(2,4-dimethylpentadienyl)(ethylcyclopentadienyl)ruthenium adsorbed on bare W(110) (coverage 0.88 per nm², intact) was studied in r2SCAN+rVV10 (remark: partly dissociated, with a bond stretched by over 18%), where its E$_{def}$,surf equals 0.35 eV, its deformation energy of the adsorbate equals 9.05 eV and its interaction energy (E$_{int}$) of the distorted fragments, adsorbate and surface equals -13.92 eV.
Within transition-state theory on rev-vdW-DF2//r2SCAN+rVV10, the ligand transfer F* + AlH(CH3)2 → H* + AlF(CH3)2, which hands H to a top In atom (originally bonded to 3 O and 3 F) on F-terminated bixbyite In$_{2}$O$_{3}$(111) (3.4 F nm⁻²) (1.78 nm² cell) (remark: r2SCAN+rVV10 missed its lab check on barriers; a higher saddle may lie on the way; a lower path may exist; the barrier may be largely the molecule's release from another site; the products lie above the transition state; the reagent may bind far more strongly at the surface's O) is found to have a log10 of the rate constant (s⁻¹) from the adsorbed state at 150 °C of 1.2, a log10 of the rate constant (s⁻¹) from the adsorbed state at 250 °C of 3.6 and a log10 of the rate constant (s⁻¹) from the adsorbed state at 350 °C of 5.2.
Vacancy-assisted tantalum migration in trigonal Al3 Ni2 (space group P$\bar{3}$m1) (on Al's site, paired with a vacancy of Al) was studied in optB86b-vdW on r2SCAN geometries (remark: not checked against measurements), where its E$_{b}$(solute–vacancy), with E$_{b}$ > 0 for attraction equals 0.27 eV.
(001) cleavage through a layer of interstitial B in tetragonal molybdenum disilicide (space group I4/mmm) (C11b structure, 2.44 B per nm² or 1 per 4 primitive cells of the plane, neutral cell, cut between atomic planes 1.33 Å apart, with Si outermost on both sides) was studied in r2SCAN meta-GGA, where its tensile stress across the cleavage plane when rigidly opened by 0.25 Å equals 25.2 GPa, its tensile stress across the cleavage plane when rigidly opened by 0.45 Å equals 31.7 GPa, its tensile stress across the cleavage plane when rigidly opened by 0.53 Å equals 32.2 GPa, its tensile stress across the cleavage plane when rigidly opened by 0.65 Å equals 31.5 GPa, its tensile stress across the cleavage plane when rigidly opened by 0.9 Å equals 26.7 GPa and its tensile stress across the cleavage plane when rigidly opened by 1.4 Å equals 13.7 GPa.
the SiH$_{3}$–Cl bond-breaking step SiH$_{3}$Cl* → SiH$_{3}$* + Cl* on Si-terminated CoSi$_{2}$(111) with 3.6 CO nm⁻² preadsorbed (1.12 nm² cell) was studied in RPBE//rev-vdW-DF2 (remark: the reactant is unbound in this method, so this means little), where its activation energy from the adsorbed reactant equals 1.09 eV.
Within DFT (PBEsol), a 6-atom Nb cluster on bare TiC(100) (lowest form found, unreacted with the surface) (remark: the same calculation in r2SCAN+rVV10 missed its lab check; rests on an intact structure that is metastable against reacting with the surface) is found to have a fragmentation energy, N → 3 + 3 atoms, both fragments adsorbed of 2.00 eV.
Within r2SCAN meta-GGA, a Zn atom (with a share of the trapped electrons; neighbours O at 1.98, 2.04 and 2.18 Å; nearest metal Ga at 2.61 Å; 1.67 Å from the defect) at an O vacancy (charge 0; the missing O was bonded to 1 Ga and 3 Zn; nearest metals Ga at 1.6 Å, Zn at 1.7 Å, Zn at 1.8 Å, Zn at 2.7 Å and Zn at 3.0 Å) in a-InGaZnO (In:Ga:Zn = 1:3:6) (remark: such values missed their lab check; a learned potential made the glass) is found to have a zinc-67 quadrupolar coupling C_Q of 17.2 MHz and an asymmetry η$_{Q}$ of the quadrupole coupling tensor of 0.76.
Within HISS, cobalt substituting for titanium in anatase (titanium dioxide) (net spin 1 μB at charge 0 and 2 μB at charge -1, in a metastable form at charge -1) (remark: the same atoms are lower as another defect; a lower electronic state was found; such values missed their lab check) is found to have a lattice relaxation energy in charge state 0, starting from the relaxed structure of charge state -1 of 1.09 eV, a dimensionless Huang–Rhys coupling constant S for the defect relaxing in charge state 0 from its charge -1 geometry of 18, a 1D effective phonon energy ħΩ, charge 0, 0/-1 CCD of 54 meV, a lattice relaxation energy in charge state -1, starting from the relaxed structure of charge state 0 of 1.13 eV, a dimensionless Huang–Rhys coupling constant S for the defect relaxing in charge state -1 from its charge 0 geometry of 20 and a 1D effective phonon energy ħΩ, charge -1, 0/-1 CCD of 52 meV.
A surface Hf atom (bonded to 6 O, and to O of the adsorbate; 1.5 Å below the adsorbate-free surface's top heavy atom) beside the adsorbed product of the step O-HfBr3* + H2O → O-HfBr2(OH)* + HBr (earlier: HfBr4 binds at O-H and loses Br as HBr) on hydroxylated monoclinic HfO$_{2}$ ($\bar{1}$11) facet with 2.3 terminal OH and 2.3 μ-OH groups per nm² (coverage 0.76 per nm²) was studied in HSE06 ΔSCF on r2SCAN+rVV10 geometries (remark: its lab check passed, but had no case like this; the product may have lower forms; less sure for a transition metal in a compound), where its Hf 4f7/2 chemical shift referenced to the substrate's own Hf 4f7/2 line equals 0.18 eV.
Within B2GP-PLYP-D3(BJ)//ωB97X-D3(BJ), the gas-phase ion-pair formation e⁻ + NbPhF4 → NbPhF3⁺ + F⁻ + e⁻ (remark: not checked against measurements) is found to have a thermodynamic threshold energy at 0 K of 9.03 eV.
an extra Sb atom in amorphous Cu50Zr50 (relaxed from the largest voids, mean over sites) was studied in r2SCAN meta-GGA (remark: not checked against measurements; a learned potential made the glass; other atoms move most in some hops), where its transition-state solution energy for the easiest hop, relative to bulk antimony equals 0.21 eV.
Within PBE0-D3(BJ)/SMD//B3LYP-D4, OH⁻-mediated Ge–Si bond scission in the SiGe model cluster Ge(SiH$_{3}$)(OH)F-SiH$_{3}$ in water (3 further explicit waters, etchant at 1 mol/L, associative path) (remark: this method missed its lab check) is found to have a ΔG(separated reactants → reactant complex) at 25 °C of -1.2 kJ/mol, a free energy of TS1 (Ge–O formation with H transfer) relative to the isolated reactants at 25 °C of 15.8 kJ/mol, a G$_{rel}$ of the 1st intermediate (adduct, T = 25 °C, referenced to separated reactants) of -9.1 kJ/mol, a Gibbs energy of the Ge–Si cleavage transition state (TS2) at 25 °C measured from the reactants at infinite separation of 71.3 kJ/mol, a ΔG(separated reactants → Int2) at 25 °C, with the bond cleaved and a new substituent on the central atom of 66.4 kJ/mol and a ΔG(TS3, H transfer) vs. separated reactants at 25 °C of 70.4 kJ/mol.
Within HSE06 on r2SCAN geometries, the metal atom (of those within 4 Å) whose 1s level changes most at an O vacancy (charge +2) in amorphous indium gallium oxide with an atomic In:Ga ratio of 3:1 (remark: such values missed their lab check; a learned potential made the glass; some sites aren't minima in HSE06; some sites include a lasting rearrangement of the glass) is found to have an average magnitude of C_Q(⁷¹Ga) over 8 such Ga sites of 20.7 MHz, a minimum magnitude of C_Q(⁷¹Ga) over 8 such Ga sites of 10.8 MHz, a highest gallium-71 quadrupolar coupling magnitude C_Q across 8 sites where the atom is gallium of 31.6 MHz, a 1σ scatter in the magnitude of C_Q(⁷¹Ga) over 8 sites occupied by Ga of 7.3 MHz, a mean absolute ⁷¹Ga quadrupolar coupling constant C_Q for the 5 GaO_4 sites of 23.1 MHz and a mean absolute ⁷¹Ga quadrupolar coupling constant C_Q for the 3 GaO_5 sites of 16.6 MHz.
Within r2SCAN meta-GGA, N bound to a monovacancy in cubic tantalum (space group Im$\bar{3}$m) (N next to 6 Ta) (remark: not checked against measurements) is found to have a vacancy trapping energy of interstitial nitrogen neglecting zero-point energy (positive when trapping is favorable) of 0.32 eV and a binding energy E$_{b}$ between the vacancy and the N interstitial (zero-point vibrations included, positive if binding is favourable) of 0.32 eV.
Zn-doped anatase TiO$_{2}$ with 1 Zn on the Ti sublattice and 2 H at interstitial sites per 16 f.u. (lowest arrangement found, stress-free, space group P1, the ideal anatase cell's axes a ≤ b) was studied in DFT-LDA (remark: the same calculation in PBEsol on the r2SCAN+rVV10 structure missed its lab check), where its optical dielectric constant along the a axis equals 6.63, its electronic dielectric constant ε$_{∞}$ along b equals 6.67 and its optical permittivity ε$_{∞}$ along c equals 5.94.
An ordered monolayer of the sulfonic acid C10H5F17O3S (R-SO3H → RSO3* + H*, R = 1H,1H,2H,2H-perfluorodecyl, H* on a surface anion) on adsorbate-free rutile-type GeO$_{2}$(110) (2.24 molecules per nm², 2 per cell) was studied in rev-vdW-DF2 (remark: this kind of calculation missed its lab check; sensitive to the slab's thickness), where its adlayer thickness from the outermost atom of the uncoated surface to that of the adsorbates, disregarding hydrogen equals 10.2 angstrom.